Simulation summary

In23MoAs8Te24 [No. 8] by r²SCAN+rVV10 (remark: the magnetic order is undecided) → largest local moment 2.09 μB, saturation magnetisation μ_0M_s 0.02 T, ferromagnetic stabilization energy relative to the lowest competing magnetic order 0.0 meV per magnetic atom